We ran B3LYP-D4/C-PCM with no outer waters on [Sn(OH)6]²⁻ in aqueous solution (octahedral, singlet) and found that its bond distance d(O–H) for the H with the most positive atomic charge is 0.969 angstrom, its zero-point energy (ZPE) is 197.1 kJ/mol, its harmonic frequency of the symmetric tin–ligand stretching mode is 502 cm⁻¹ and its Sn coordination number is 6.
We ran B3LYP-D4/C-PCM with no outer waters on [Ta(C2H4NO2)(OH)4](aq) (distorted octahedral, singlet, ligand bound by 1 O on N and 1 carbonyl O, protonated at amide N; ligand, in any protonation state: acetohydroxamate) and found that its bond distance d(O–H) for the H with the most positive atomic charge is 0.969 angstrom, its zero-point energy (ZPE) is 311.6 kJ/mol and its Ta coordination number is 6.
When aqueous [VOF2(OH)(H2O)2] (distorted octahedral, singlet) is calculated with B3LYP-D4/C-PCM with no outer waters, the bond distance d(O–H) for the H with the most positive atomic charge is 0.972 angstrom, the zero-point energy (ZPE) is 184.7 kJ/mol and the V coordination number is 6.
When aqueous-phase [Zn(C4H4O6)(OH)(H2O)3]− (distorted trigonal bipyramidal, singlet, ligand bound by 1 carboxyl O, protonated at alcohol O ×2; ligand, in any protonation state: L-tartrate) is calculated with B3LYP-D4/C-PCM with no outer waters, the bond distance d(O–H) for the H with the most positive atomic charge is 0.971 angstrom, the zero-point energy (ZPE) is 465.7 kJ/mol and the Zn coordination number is 5.
When [Ta(NO2)(OH)4(H2O)](aq) (distorted octahedral, singlet, ligand bound by 1 O; ligand, in any protonation state: nitrite) is calculated with B3LYP-D4/C-PCM with no outer waters, the bond distance d(O–H) for the H with the most positive atomic charge is 0.972 angstrom, the zero-point energy (ZPE) is 224.2 kJ/mol and the Ta coordination number is 6.
We ran B3LYP-D4/C-PCM with no outer waters on Hf(C2H6O7P2)(H2O)6²⁺ (aq) (square antiprismatic, singlet, ligand bound by 2 phosphoryl O, protonated at alcohol O and phosphoryl O ×2; ligand, in any protonation state: 1-hydroxyethane-1,1-diphosphonate) and found that its bond distance d(O–H) for the H with the most positive atomic charge is 0.972 angstrom, its zero-point energy (ZPE) is 682.5 kJ/mol and its Hf coordination number is 8.
When [Al(C4H4O6)(H2O)4]+ (solvent: water) (octahedral, singlet, ligand bound by 1 alcohol O and 1 carboxyl O, protonated at alcohol O and carboxyl O; ligand, in any protonation state: L-tartrate) is calculated with B3LYP-D4/C-PCM with no outer waters, the bond distance d(O–H) for the H with the most positive atomic charge is 0.972 angstrom, the zero-point energy (ZPE) is 511.0 kJ/mol and the Al coordination number is 6.
When aqueous-phase [AuCl3(OH)]− (square planar, singlet) is calculated with B3LYP-D4/C-PCM with no outer waters, the bond distance d(O–H) for the H with the most positive atomic charge is 0.972 angstrom, the zero-point energy (ZPE) is 43.4 kJ/mol and the Au coordination number is 4.
When [Co(C2H6O7P2)(H2O)4]+ (solvent: water) (octahedral, singlet, ligand bound by 2 phosphoryl O, protonated at alcohol O and phosphoryl O ×2; ligand, in any protonation state: 1-hydroxyethane-1,1-diphosphonate) is calculated with B3LYP-D4/C-PCM with no outer waters, the bond distance d(O–H) for the H with the most positive atomic charge is 0.974 angstrom, the zero-point energy (ZPE) is 559.9 kJ/mol and the Co coordination number is 6.
When aqueous [Zn(C2H3O2)2(H2O)4] (octahedral, singlet, ligand bound by 2 carboxyl O; ligand, in any protonation state: acetate) is calculated with B3LYP-D4/C-PCM with no outer waters, the bond distance d(O–H) for the H with the most positive atomic charge is 0.971 angstrom, the zero-point energy (ZPE) is 520.7 kJ/mol and the Zn coordination number is 6.
When Co(C2H4NO2)(H2O)4²⁺ (aq) (octahedral, singlet, ligand bound by 1 amine N and 1 carboxyl O; ligand, in any protonation state: glycinate) is calculated with B3LYP-D4/C-PCM with no outer waters, the bond distance d(O–H) for the H with the most positive atomic charge is 0.975 angstrom, the zero-point energy (ZPE) is 464.1 kJ/mol and the Co coordination number is 6.
When Bi(C5H7O2)(H2O)6²⁺ (aq) (square antiprismatic, singlet, ligand bound by 2 carbonyl O; ligand, in any protonation state: acetylacetonate) is calculated with B3LYP-D4/C-PCM with no outer waters, the bond distance d(O–H) for the H with the most positive atomic charge is 0.972 angstrom, the zero-point energy (ZPE) is 666.9 kJ/mol and the Bi coordination number is 8.
When aqueous [NbF4(OH)(H2O)] (distorted octahedral, singlet) is calculated with B3LYP-D4/C-PCM with no outer waters, the bond distance d(O–H) for the H with the most positive atomic charge is 0.969 angstrom, the zero-point energy (ZPE) is 117.3 kJ/mol and the Nb coordination number is 6.
We ran B3LYP-D4/C-PCM with no outer waters on [ZrCl2(OH)2(H2O)2](aq) (distorted octahedral, singlet) and found that its bond distance d(O–H) for the H with the most positive atomic charge is 0.972 angstrom, its zero-point energy (ZPE) is 193.7 kJ/mol and its Zr coordination number is 6.
When [Mn(C5H7O2)(H2O)4]+ (solvent: water) (octahedral, sextet, ligand bound by 2 carbonyl O; ligand, in any protonation state: acetylacetonate) is calculated with B3LYP-D4/C-PCM with no outer waters, the bond distance d(O–H) for the H with the most positive atomic charge is 0.971 angstrom, the zero-point energy (ZPE) is 540.8 kJ/mol and the Mn coordination number is 6.
We ran B3LYP-D4/C-PCM with no outer waters on aqueous [Ga(C2H5O7P2)(OH)(H2O)2]⁻ (trigonal bipyramidal, singlet, ligand bound by 2 phosphoryl O, protonated at alcohol O and phosphoryl O; ligand, in any protonation state: 1-hydroxyethane-1,1-diphosphonate) and found that its bond distance d(O–H) for the H with the most positive atomic charge is 0.972 angstrom, its zero-point energy (ZPE) is 427.0 kJ/mol and its Ga coordination number is 5.